Calculated properties

MnC6O6N2H6S2F6 (P-1); r²SCAN+U+rVV10; theoretical lowest direct bandgap: 5.10 eV
Cs2PuCl4 (I4/mmm); hybrid DFT (HSE06); theoretical lowest direct bandgap: 0.88 eV
Ag2GaAsSe4 (I-4, No. 82); r²SCAN+rVV10; theoretical lowest direct bandgap: 1.28 eV
C10H10N4O6 (Fdd2); hybrid DFT (HSE06); theoretical lowest direct bandgap: 3.43 eV; theoretical band gap including spin-orbit coupling: 3.39 eV
LuSe2Br2 (P-1, No. 2); hybrid DFT (HSE06); theoretical lowest direct bandgap: 2.11 eV; theoretical band gap including spin-orbit coupling: 1.94 eV
Ba4Ir3O10 (P21/c, No. 14); hybrid DFT (HSE06); theoretical lowest direct bandgap: 0.74 eV
MnTi2S4 (R3m); hybrid DFT (HSE06); theoretical lowest direct bandgap: 1.19 eV
CsKPdTe2 (Imm2, No. 44); hybrid DFT (HSE06); theoretical lowest direct bandgap: 2.10 eV; theoretical band gap including spin-orbit coupling: 1.02 eV; theoretical smallest same-k valence-to-conduction gap with SOC: 1.95 eV
MgMn2Fe2(PO4)4 (Pm, No. 6); hybrid DFT (HSE06); theoretical lowest direct bandgap: 1.79 eV
C12H10HgSe2 (P21/c, No. 14); hybrid DFT (HSE06); theoretical lowest direct bandgap: 3.21 eV; theoretical band gap including spin-orbit coupling: 2.97 eV; theoretical smallest same-k valence-to-conduction gap with SOC: 3.21 eV
C2H7Cl2MnNO2 (C2/c, No. 15); hybrid DFT (HSE06); theoretical lowest direct bandgap: 5.31 eV
CrSnF4 (C2/c, No. 15); hybrid DFT (HSE06); theoretical lowest direct bandgap: 3.25 eV; theoretical band gap including spin-orbit coupling: 2.96 eV